First-principles data

| Formula | Space group | Case | Functional | Remark | Result |
|---|---|---|---|---|---|
| As dangling bond backed by one each of As, Ga and In, with a NH2 group added, near the interface of Al2O3 on As-terminated In0.5Ga0.5As(001) | - | 1.3 Å into the In0.5Ga0.5As from interface 2, the lower As-terminated (001) face of In0.5Ga0.5As against Al2O3 | HISS | one site in one model; the defect moves or rebonds away from this site; the site was built around H, so may be tight; a lower structure may be missing; the passivant also bonds to other atoms; its depth differs with its charge; not checked against measurements | binding energy (positive if bound) relative to a free NH2 radical (Fermi level at the VBM of In0.5Ga0.5As) 2.85 eV |
| wurtzite GaN | P6_3mc | Ca–vacancy complex (Ca_Ga–V_N), charge 0, atom: N with 3 Ga at 1.89 to 1.90 Å and 1 Ca at 2.22 Å, 2.2 Å from the defect | PBEsol ΔSCF on r²SCAN geometries | such values missed their lab check | core-level N 1s binding-energy shift (relative to the perfect crystal) -0.87 eV |
| ZnO (P63mc) with As on 6.25% of the Zn sites (2.6×10²¹ cm⁻³) | - | periodic array of neutral dopants, at the undoped r2SCAN lattice, site symmetry m, no spin-orbit coupling | HSE06 on r²SCAN geometries | not checked against measurements; one dopant per cell can't show mixed charge states | number of free electrons per dopant 1 |
| non-crystalline SiCN hydrogenated to 21 at.% H (cell formula Si46N32C26H28) | - | one NH3 molecule, at one cell's bottleneck, in a ring of 10 Si, 6 C and 4 N atoms, centred 1.79 Å from the nearest atom of the undisturbed glass, closest contact H to N 1.85 Å | transition-state theory on r²SCAN+rVV10 | not checked against measurements; the glass is a bond-switching model; for the intact gas, which may also react with the glass; uncertain by an order of magnitude or more; a real film may be far more permeable | log10 of the permeability in mol/(m s Pa) (that cell's, dilute gas, 200 °C) -20.4; log10 of the permeability in mol/(m s Pa) (that cell's, dilute gas, 400 °C) -18.8 |